Computed values

At the r2SCAN meta-GGA level, Sc<sub>4</sub>AuZnC<sub>2</sub> in No. 187 shows a scandium 3d occupation number per atom of 1.8, a gold 5d occupation number per atom of 9.7, a normalized first moment of the occupied Au 5d projected density of states about E<sub>F</sub> of -4.87 eV, a zinc 3d occupation number per atom of 10, a normalized first moment of the occupied Zn 3d projected density of states about E<sub>F</sub> of -7.14 eV and a carbon 2p occupation number per atom of 3.5.
According to r2SCAN meta-GGA, CaPd<sub>4</sub>Zn<sub>2</sub>Ga in No. 166 has a gallium 4p occupation number per atom of 2.4 and a normalized first moment of the occupied Ga 4p projected density of states about E<sub>F</sub> of -3.96 eV.
According to r2SCAN meta-GGA, La<sub>4</sub>Si<sub>7</sub> in No. 12 has a lanthanum 5d occupation number per atom of 2.2, a normalized first moment of the occupied La 5d projected density of states about E<sub>F</sub> of -2.60 eV, a lanthanum 4f occupation number per atom of 0.2, a normalized first moment of the occupied La 4f projected density of states about E<sub>F</sub> of -1.77 eV, a silicon 3p occupation number per atom of 2.8 and a normalized first moment of the occupied Si 3p projected density of states about E<sub>F</sub> of -3.51 eV.
At the r2SCAN meta-GGA level, ZrGa in No. 141 shows a zirconium 4d occupation number per atom of 3.0, a normalized first moment of the occupied Zr 4d projected density of states about E<sub>F</sub> of -1.49 eV, a gallium 4s occupation number per atom of 1.0, a normalized first moment of the occupied Ga 4s projected density of states about E<sub>F</sub> of -6.60 eV, a gallium 4p occupation number per atom of 2.4 and a normalized first moment of the occupied Ga 4p projected density of states about E<sub>F</sub> of -2.33 eV.
According to r2SCAN meta-GGA, TiMnFeSn in No. 216 has a tin 5s occupation number per atom of 1.4, a normalized first moment of the occupied Sn 5s projected density of states about E<sub>F</sub> of -8.87 eV, a tin 5p occupation number per atom of 3.5 and a normalized first moment of the occupied Sn 5p projected density of states about E<sub>F</sub> of -3.89 eV.
At the r2SCAN+rVV10 level, Tm(OH)<sub>2</sub>Cl in No. 11 shows a chlorine 3p occupation number per atom of 5.5 and a chlorine 3p band centre (filled states only, valence band top at zero) of -1.48 eV.
At the r2SCAN+rVV10 level, KScCl<sub>4</sub> in No. 60 shows a potassium 3p occupation number per atom of 6.0, a potassium 3p band centre (filled states only, valence band top at zero) of -10.90 eV, a scandium 3d occupation number per atom of 1.5, a chlorine 3p occupation number per atom of 5.5 and a chlorine 3p band centre (filled states only, valence band top at zero) of -1.21 eV.
According to r2SCAN meta-GGA, Zr<sub>2</sub>Al<sub>3</sub> in No. 83 has a zirconium 4d occupation number per atom of 3.3, a normalized first moment of the occupied Zr 4d projected density of states about E<sub>F</sub> of -1.84 eV, an aluminum 3p occupation number per atom of 2.1 and a normalized first moment of the occupied Al 3p projected density of states about E<sub>F</sub> of -2.91 eV.
According to r2SCAN meta-GGA, Na<sub>3</sub>Pa<sub>2</sub>TaN<sub>6</sub> in No. 12 has a nitrogen 2p occupation number per atom of 4.0 and a nitrogen 2p band centre (filled states only, valence band top at zero) of -2.00 eV.
According to r2SCAN meta-GGA, HfTi<sub>2</sub>Sn in No. 63 has a tin 5p occupation number per atom of 3.2 and a normalized first moment of the occupied Sn 5p projected density of states about E<sub>F</sub> of -2.84 eV.
According to r2SCAN meta-GGA, Ti<sub>2</sub>GaN MAX phase has a titanium 3d occupation number per atom of 2.7, a normalized first moment of the occupied Ti 3d projected density of states about E<sub>F</sub> of -2.64 eV, a gallium 4s occupation number per atom of 1.2, a normalized first moment of the occupied Ga 4s projected density of states about E<sub>F</sub> of -6.38 eV, a gallium 4p occupation number per atom of 2.3 and a normalized first moment of the occupied Ga 4p projected density of states about E<sub>F</sub> of -3.04 eV.
According to r2SCAN meta-GGA, PrGa<sub>2</sub>Al<sub>2</sub> in No. 139 has a praseodymium 5d occupation number per atom of 2.3, a normalized first moment of the occupied Pr 5d projected density of states about E<sub>F</sub> of -2.45 eV, a gallium 4s occupation number per atom of 1.0, a normalized first moment of the occupied Ga 4s projected density of states about E<sub>F</sub> of -7.14 eV, a gallium 4p occupation number per atom of 2.3 and a normalized first moment of the occupied Ga 4p projected density of states about E<sub>F</sub> of -3.49 eV.
At the r2SCAN+U+rVV10 level, Tl<sub>2</sub>MnCl<sub>6</sub> in No. 225 shows a thallium 6s occupation number per atom of 2.0, a thallium 6s band centre (filled states only, valence band top at zero) of -2.54 eV, a thallium 6p occupation number per atom of 0.7, a manganese 3d occupation number per atom of 5.0, a manganese 3d band centre (filled states only, valence band top at zero) of -4.07 eV and a chlorine 3p occupation number per atom of 5.4.
At the r2SCAN meta-GGA level, paracelsian (BaAl<sub>2</sub>Si<sub>2</sub>O<sub>8</sub>) shows a barium 5p occupation number per atom of 5.9, a barium 5p band centre (filled states only, valence band top at zero) of -10.05 eV, an aluminum 3p occupation number per atom of 0.7, an aluminum 3p band centre (filled states only, valence band top at zero) of -3.34 eV, a silicon 3p occupation number per atom of 0.9 and a silicon 3p band centre (filled states only, valence band top at zero) of -3.79 eV.
At the r2SCAN+rVV10 level, NaSnAsSe<sub>3</sub> in No. 11 shows a selenium 4p occupation number per atom of 4.6 and a selenium 4p band centre (filled states only, valence band top at zero) of -2.99 eV.
According to r2SCAN+rVV10, CsMgPS4 in P21/m has a cesium 5p occupation number per atom of 6.0, a cesium 5p band centre (filled states only, valence band top at zero) of -7.75 eV, a phosphorus 3p occupation number per atom of 2.8, a sulfur 3p occupation number per atom of 4.8 and a sulfur 3p band centre (filled states only, valence band top at zero) of -2.18 eV.
At the r2SCAN meta-GGA level, Y3Pd in Pnma shows an yttrium 4d occupation number per atom of 2.0, a normalized first moment of the occupied Y 4d projected density of states about E<sub>F</sub> of -1.32 eV, a palladium 4d occupation number per atom of 9.2 and a normalized first moment of the occupied Pd 4d projected density of states about E<sub>F</sub> of -3.69 eV.
At the r2SCAN meta-GGA level, Nb<sub>4</sub>AuGeC<sub>2</sub> in No. 187 shows a germanium 4p occupation number per atom of 2.7, a normalized first moment of the occupied Ge 4p projected density of states about E<sub>F</sub> of -3.30 eV, a carbon 2p occupation number per atom of 3.2 and a normalized first moment of the occupied C 2p projected density of states about E<sub>F</sub> of -4.66 eV.
According to r2SCAN meta-GGA, Sc<sub>2</sub>HfCu<sub>4</sub>Ge<sub>4</sub> in No. 71 has a germanium 4s occupation number per atom of 1.4, a normalized first moment of the occupied Ge 4s projected density of states about E<sub>F</sub> of -9.66 eV, a germanium 4p occupation number per atom of 3.4 and a normalized first moment of the occupied Ge 4p projected density of states about E<sub>F</sub> of -3.73 eV.
According to r2SCAN meta-GGA, CoNiRhIr in R3m has a cobalt 3d occupation number per atom of 7.7, a normalized first moment of the occupied Co 3d projected density of states about E<sub>F</sub> of -2.95 eV, a nickel 3d occupation number per atom of 8.7, a normalized first moment of the occupied Ni 3d projected density of states about E<sub>F</sub> of -2.36 eV, a rhodium 4d occupation number per atom of 8.2 and a normalized first moment of the occupied Rh 4d projected density of states about E<sub>F</sub> of -3.13 eV.
According to r2SCAN meta-GGA, Mg<sub>2</sub>ZnIn<sub>3</sub> in No. 8 has a zinc 3d occupation number per atom of 10, a normalized first moment of the occupied Zn 3d projected density of states about E<sub>F</sub> of -7.69 eV, an indium 5s occupation number per atom of 1.4, a normalized first moment of the occupied In 5s projected density of states about E<sub>F</sub> of -5.40 eV, an indium 5p occupation number per atom of 2.6 and a normalized first moment of the occupied In 5p projected density of states about E<sub>F</sub> of -3.19 eV.
At the r2SCAN meta-GGA level, Sc<sub>2</sub>Pd<sub>2</sub>Ga<sub>3</sub>Ge in No. 8 shows a gallium 4p occupation number per atom of 2.4, a normalized first moment of the occupied Ga 4p projected density of states about E<sub>F</sub> of -3.43 eV, a germanium 4s occupation number per atom of 1.3, a normalized first moment of the occupied Ge 4s projected density of states about E<sub>F</sub> of -9.31 eV, a germanium 4p occupation number per atom of 3.0 and a normalized first moment of the occupied Ge 4p projected density of states about E<sub>F</sub> of -3.70 eV.
According to r2SCAN meta-GGA, Ta5W6Mo in Immm has a tantalum 5d occupation number per atom of 4.0, a normalized first moment of the occupied Ta 5d projected density of states about E<sub>F</sub> of -2.20 eV, a tungsten 5d occupation number per atom of 5.0, a normalized first moment of the occupied W 5d projected density of states about E<sub>F</sub> of -2.15 eV, a molybdenum 4d occupation number per atom of 5.2 and a normalized first moment of the occupied Mo 4d projected density of states about E<sub>F</sub> of -2.49 eV.
According to r2SCAN+rVV10, C2H4N8O2Rb2 in P21/c has a nitrogen 2p occupation number per atom of 3.4, a nitrogen 2p band centre (filled states only, valence band top at zero) of -3.59 eV, a hydrogen 1s occupation number per atom of 0.4 and a hydrogen 1s band centre (filled states only, valence band top at zero) of -6.43 eV.
At the r2SCAN+rVV10 level, TlAg<sub>2</sub>TaS<sub>4</sub> in No. 40 shows a thallium 6s occupation number per atom of 2.0, a thallium 6s band centre (filled states only, valence band top at zero) of -4.60 eV, a thallium 6p occupation number per atom of 0.8, a silver 4d occupation number per atom of 9.7, a silver 4d band centre (filled states only, valence band top at zero) of -3.64 eV and a tantalum 5d occupation number per atom of 3.8.
According to r2SCAN meta-GGA, Ti<sub>3</sub>Nb<sub>2</sub>Zn<sub>3</sub> in No. 71 has a titanium 3d occupation number per atom of 3.1, a normalized first moment of the occupied Ti 3d projected density of states about E<sub>F</sub> of -1.43 eV, a niobium 4d occupation number per atom of 4.5, a normalized first moment of the occupied Nb 4d projected density of states about E<sub>F</sub> of -1.86 eV, a zinc 3d occupation number per atom of 9.9 and a normalized first moment of the occupied Zn 3d projected density of states about E<sub>F</sub> of -7.19 eV.
At the r2SCAN meta-GGA level, V<sub>10</sub>Ge<sub>6</sub>C in No. 162 shows a carbon 2p occupation number per atom of 3.3 and a normalized first moment of the occupied C 2p projected density of states about E<sub>F</sub> of -4.50 eV.
According to r2SCAN meta-GGA, BaMgGa<sub>3</sub> in No. 119 has a barium 5p occupation number per atom of 5.9, a normalized first moment of the occupied Ba 5p projected density of states about E<sub>F</sub> of -13.49 eV, a gallium 4s occupation number per atom of 1.3, a normalized first moment of the occupied Ga 4s projected density of states about E<sub>F</sub> of -6.25 eV, a gallium 4p occupation number per atom of 2.6 and a normalized first moment of the occupied Ga 4p projected density of states about E<sub>F</sub> of -2.44 eV.
At the r2SCAN meta-GGA level, Ba2Pd6SbAs in R-3m shows a barium 5p occupation number per atom of 6.0, a normalized first moment of the occupied Ba 5p projected density of states about E<sub>F</sub> of -13.84 eV, a palladium 4d occupation number per atom of 9.4, a normalized first moment of the occupied Pd 4d projected density of states about E<sub>F</sub> of -2.79 eV, an antimony 5s occupation number per atom of 1.5 and a normalized first moment of the occupied Sb 5s projected density of states about E<sub>F</sub> of -10.44 eV.
At the r2SCAN meta-GGA level, Pd<sub>8</sub>AgBi<sub>2</sub> in No. 12 shows a palladium 4d occupation number per atom of 9.4, a normalized first moment of the occupied Pd 4d projected density of states about E<sub>F</sub> of -2.42 eV, a silver 4d occupation number per atom of 9.8, a normalized first moment of the occupied Ag 4d projected density of states about E<sub>F</sub> of -4.20 eV, a bismuth 6s occupation number per atom of 1.7 and a normalized first moment of the occupied Bi 6s projected density of states about E<sub>F</sub> of -11.17 eV.
At the r2SCAN meta-GGA level, Cu<sub>5</sub>SnGe in No. 123 shows a copper 3d occupation number per atom of 9.8, a normalized first moment of the occupied Cu 3d projected density of states about E<sub>F</sub> of -3.33 eV, a tin 5s occupation number per atom of 1.5, a normalized first moment of the occupied Sn 5s projected density of states about E<sub>F</sub> of -8.14 eV, a tin 5p occupation number per atom of 3.4 and a normalized first moment of the occupied Sn 5p projected density of states about E<sub>F</sub> of -3.79 eV.
According to r2SCAN meta-GGA, La in No. 191 has a lanthanum 5d occupation number per atom of 2.3, a normalized first moment of the occupied La 5d projected density of states about E<sub>F</sub> of -0.88 eV, a lanthanum 4f occupation number per atom of 0.1 and a normalized first moment of the occupied La 4f projected density of states about E<sub>F</sub> of -0.58 eV.